{"compound": "InCrV2O8", "space_group": "C2/m", "system": "-1% biaxial strain in the (001) plane", "method": "PET-OMat-S (machine-learned potential)", "strain energy Es [meV/atom]": 1.509, "half-trace of the in-plane stress tensor (compression negative) [GPa]": -1.813}
{"compound": "SnSi2Ge3", "space_group": "Cc", "system": "ε_biax = +1.5% in the (001) plane", "method": "GFN1-xTB (tight binding)", "strain energy Es [meV/atom]": 4.838, "half-trace of the in-plane stress tensor (compression negative) [GPa]": 2.062}
{"compound": "ordered CsSn0.5Ge0.5I3", "space_group": "P4/m", "system": "uniaxial strain ε = -3% along [001]", "method": "revPBE", "remark": "doubtful: it includes the strain energy of another functional's geometry", "strain energy Es [meV/atom]": 7.911}
{"compound": "HgZnSSe", "space_group": "R3m", "system": "+2% uniaxial strain along [0001], other dimensions held", "method": "PBEsol", "strain energy Es [meV/atom]": 2.943, "uniaxial stress (+ tensile, − compressive) [GPa]": 2.106}
{"compound": "HfW2MoN4", "space_group": "P-6m2", "system": "uniaxially strained by +1.5% along [0001], zero transverse strain", "method": "SevenNet-l3i5 (machine-learned potential)", "strain energy Es [meV/atom]": 5.032, "uniaxial stress (+ tensile, − compressive) [GPa]": 9.952}
{"compound": "Zr3GeO8", "space_group": "Immm", "system": "uniaxial strain ε = -2% along [010]", "method": "PBE", "strain energy Es [meV/atom]": 5.982, "uniaxial stress (+ tensile, − compressive) [GPa]": -7.584}
{"compound": "CuCo2O2S2", "space_group": "Imma", "system": "+0.5% uniaxial strain along [001]", "method": "PBEsol", "strain energy Es [meV/atom]": 0.071, "uniaxial stress (+ tensile, − compressive) [GPa]": 0.485}
{"compound": "δ-MoN", "space_group": "P6_3mc", "system": "ε_biax = -1% in the (0001) plane", "method": "PET-OMat-S (machine-learned potential)", "strain energy Es [meV/atom]": 3.092, "half-trace of the in-plane stress tensor (compression negative) [GPa]": -4.982}
{"compound": "Li2TaNbO6", "space_group": "C2", "system": "-0.5% uniaxial strain along [010]", "method": "SevenNet-l3i5+D3(BJ) (machine-learned potential)", "strain energy Es [meV/atom]": 0.141, "uniaxial stress (+ tensile, − compressive) [GPa]": -0.768}
{"compound": "ordered Y3In0.5Ga0.5N4", "space_group": "C2/m", "system": "uniaxial strain ε = +0.8% along [010]", "method": "MACE-MPA-0 (machine-learned potential)", "strain energy Es [meV/atom]": 0.479, "uniaxial stress (+ tensile, − compressive) [GPa]": 1.379}
{"compound": "KNaH2", "space_group": "P4/mmm", "system": "+3% shear strain between [110] and [001]", "method": "BLYP+D3(BJ)", "strain energy Es [meV/atom]": 0.703, "stress in shear [GPa]": 0.441}
{"compound": "ZnSnAl4O8", "space_group": "C2/m", "system": "(001) biaxial strain, ε∥ = +1.5%, ε⊥ = 0", "method": "PBEsol", "strain energy Es [meV/atom]": 5.454, "half-trace of the in-plane stress tensor (compression negative) [GPa]": 5.772}